Mn3CoSi4 in R3 by r²SCAN -> average DOS within approximately ±0.4 eV of the Fermi level 0.482 states/eV per atom, spin polarisation of the electronic states near the Fermi level -48.79 %, largest atomic spin magnetic moment 2.171 μB